Simulation summary

Ru(0001) (clean surface), reaction C8H18O3P* + H2O → OctPO3H2 + OH* at a full inhibitor layer of octylphosphonic acid (bound by OctPO3H2 → PC8H18O3* + ½ H2; 5.7 per nm²), lateral cell area: 1.57 nm²
functional: optB88-vdW//r²SCAN+rVV10
remark: r2SCAN+rVV10 missed its lab check on layers' densities and losses; a higher saddle may lie on the way; includes a rearrangement of the surface; other bonds change too
activation barrier (from the adsorbed state): 3.28 eV

amorphous HfO2 (6.7 OH/nm²) after the reaction Ru(dmbd)(CO)3 → Ru(dmbd)(CO)2* + CO, reaction Ru(dmbd)(CO)2* + H2 → Ru(dmbd)(CO)2(H2) (which leaves the surface), lateral cell area: 1.19 nm²
functional: ωB97M-V//r²SCAN+rVV10
remark: not checked against measurements; one patch of a glass that a learned potential made; the precursor's own reaction is doubtful
activation barrier (from the adsorbed state): 0.73 eV
transition-state energy (relative to the separated reactants): 0.60 eV
reaction energy (from the separated reactants to the adsorbed products): 0.01 eV
desorption energy of the gaseous product: 0.86 eV

α-cristobalite SiO2(101) with 4.9 Si-H per nm², reaction Mo(PhEt)2 → Mo(PhEt)* + PhEt (Mo(PhEt)2 = bis(ethylbenzene)molybdenum), 1.63 nm² cell
functional: optB88-vdW//r²SCAN+rVV10
remark: r2SCAN+rVV10 missed its lab check on barriers; a lower path may exist; from a constrained structure, not a true saddle
activation barrier (from the adsorbed state): 2.49 eV
transition-state energy (relative to the separated reactants): 1.67 eV

clean TiN(100) surface, reaction Mo(CO)6 → Mo(CO)5* + CO* at a full inhibitor layer of butylphosphonic acid (bound by BuPO3H2 → PC4H10O3* + ½ H2; 5.6 per nm²), less one molecule per cell,, lateral cell area: 1.78 nm²
functional: optB88-vdW//r²SCAN+rVV10
remark: not checked against measurements; a surface atom is drawn up, over an unknown barrier; from a constrained structure, not a true saddle; its electronic state is in doubt
activation barrier (from the adsorbed state): 6.06 eV

W(110) (clean surface), reaction [C5H7O2]* + WF6 → F* + [C5H7O2]WF5* at a full inhibitor layer of acetylacetone (enol) (bound by Hacac → C5H7O2* + ½ H2; 2.7 per nm²), lateral cell area: 1.48 nm²
functional: optB88-vdW//r²SCAN+rVV10
remark: not checked against measurements; the adsorbed precursor is ionized, so this holds only at about one per cell
activation barrier (from the adsorbed state): 1.60 eV

Si(100)-(2×1), with one Cl on each dimer atom, reaction Hf(MeCp)2Me(OMe) → HfC13H17O(Cl)* + CH3* (in which the surface's Si-Cl bond parts, with what it took from the surface in brackets; Hf(MeCp)2Me(OMe) = methoxo(methyl)bis(methylcyclopentadienyl)hafnium), 1.18 nm² cell
functional: r²SCAN+rVV10
remark: this method missed its lab check on barriers
activation barrier (from the adsorbed state): 1.77 eV
transition-state energy (relative to the separated reactants): 1.14 eV